| Crystal | Space group | Case | Functional | Remark | Result |
|---|---|---|---|---|---|
| Sr3Bi2Se4Te2 | R-3m | - | HSE06+D3(BJ) | - | atomic volume 30.0 Å³/atom |
| Co₂GeS₄ | I4̄2m | on the lattice of Mn2GeS4 | PET-OMat-S (machine-learned potential) | doubtful: it relaxed to a cell whose proportions differ from the given one's by over 8%; without LO-TO splitting | maximum zone-center phonon frequency (no LO-TO splitting) 318 cm-1 |